Simulation summary

Crystal, Case, Functional, Remark, Result
4H-silicon carbide, "hafnium interstitial migration, q = +4", RPA+ on r2SCAN's orbitals, this method missed its lab check, migration barrier (within the (0 0 1) plane) 2.14 eV
GaP, "V migration by the interstitial mechanism, zinc-blende, charge 0, unpaired electrons: 5", r2SCAN meta-GGA, -, migration barrier (in all three dimensions) 0.91 eV
silicon, "sulfur–vacancy pair moving on the silicon sublattice, q = 0", r2SCAN meta-GGA, "By r2SCAN's final energies the form with 2 unpaired electrons is 0.03 eV lower, but its own barrier failed a test; By HSE06's final energies the form with 2 unpaired electrons is 0.12 eV lower, but its own barrier failed a test; this method missed its lab check", migration barrier (in all three dimensions) 2.07 eV